r²SCAN predicts that Pb3Mo on amorphous Al2O3 (remark: a learned potential made the glass; this method failed a lab check: effective work function on HfO₂) has an effective work function of 4.061 eV.
r²SCAN gives the crystalline Mo3Hf–amorphous Al2O3 interface (remark: a learned potential made the glass; this method failed its lab check) an effective work function of 4.064 eV.
r²SCAN predicts that the Y3Zr–amorphous Al2O3 interface (remark: a learned potential made the glass; this method failed a lab check: effective work function on HfO₂) has an effective work function of 3.389 eV.
r²SCAN predicts that the crystalline Hf3YC4–amorphous ZrO2 interface, with 7 O/nm² at the interface (remark: a learned potential made the glass; this method failed its lab check) has an effective work function of 3.994 eV.
r²SCAN gives the largely disordered PtZr–amorphous ZrO2 interface (remark: a learned potential made the glass; this method failed its lab check) an effective work function of 3.975 eV.
r²SCAN predicts that the crystalline MoNbN2–amorphous Al2O3 interface, with 2 O/nm² at the interface (remark: a learned potential made the glass; this method failed its lab check) has an effective work function of 4.685 eV.
r²SCAN gives the Ni3Mo–amorphous HfO2 interface (remark: a learned potential made the glass; this method failed a lab check: effective work function on HfO₂) an effective work function of 4.280 eV.
r²SCAN gives the largely disordered RuTl–amorphous Al2O3 interface, with 7 O/nm² at the interface (remark: a learned potential made the glass; this method failed its lab check) an effective work function of 5.252 eV.
r²SCAN gives the crystalline NbTc–amorphous Al2O3 interface, with 4.5 O/nm² at the interface (remark: a learned potential made the glass; this method failed its lab check) an effective work function of 4.146 eV.
r²SCAN gives the crystalline VW–amorphous HfO2 interface, with 2 O/nm² at the interface (remark: a learned potential made the glass; this method failed its lab check) an effective work function of 4.063 eV.
r²SCAN gives the crystalline Ru–amorphous ZrO2 interface, with 4.5 O/nm² at the interface (remark: a learned potential made the glass; this method failed its lab check) an effective work function of 5.002 eV.
r²SCAN gives crystalline NbAlN2 on amorphous ZrO2 with 2 O/nm² between them (remark: a learned potential made the glass; this method failed its lab check) an effective work function of 3.623 eV.
r²SCAN predicts that the largely disordered NiZr–amorphous HfO2 interface, with 4.5 O/nm² at the interface (remark: a learned potential made the glass; this method failed its lab check) has an effective work function of 3.619 eV.
r²SCAN predicts that the crystalline Zr3HfN4–amorphous Al2O3 interface, with 4.5 O/nm² at the interface (remark: a learned potential made the glass; this method failed its lab check) has an effective work function of 4.269 eV.
r²SCAN gives the V3Pt–amorphous HfSiO4 interface (remark: a learned potential made the glass; this method failed a lab check: effective work function on HfO₂) an effective work function of 4.320 eV.
r²SCAN predicts that the crystalline Mo3NbC4–amorphous ZrO2 interface, with 4.5 O/nm² at the interface (remark: a learned potential made the glass; this method failed its lab check) has an effective work function of 4.178 eV.
r²SCAN gives crystalline Ru3Ti on amorphous Al2O3 with 7 O/nm² between them (remark: a learned potential made the glass; this method failed its lab check) an effective work function of 5.195 eV.
r²SCAN predicts that the Au–amorphous HfSiO4 interface (remark: a learned potential made the glass; this method failed a lab check: effective work function on HfO₂) has an effective work function of 5.003 eV.
r²SCAN predicts that the largely disordered Zn3W–amorphous HfO2 interface, with 4.5 O/nm² at the interface (remark: a learned potential made the glass; this method failed its lab check) has an effective work function of 4.563 eV.
r²SCAN gives largely disordered AlBa on amorphous ZrO2 with 2 O/nm² between them (remark: a learned potential made the glass; this method failed its lab check) an effective work function of 3.586 eV.
r²SCAN predicts that crystalline Hf3Au on amorphous Al2O3 (remark: a learned potential made the glass; this method failed its lab check) has an effective work function of 3.477 eV.
r²SCAN predicts that the crystalline HfTa–amorphous Al2O3 interface, with 7 O/nm² at the interface (remark: a learned potential made the glass; this method failed its lab check) has an effective work function of 3.912 eV.
r²SCAN predicts that the largely disordered Zn3Nb–amorphous Al2O3 interface (remark: a learned potential made the glass; this method failed its lab check) has an effective work function of 4.008 eV.
r²SCAN gives the Y3Os–amorphous ZrO2 interface (remark: a learned potential made the glass; this method failed a lab check: effective work function on HfO₂) an effective work function of 3.537 eV.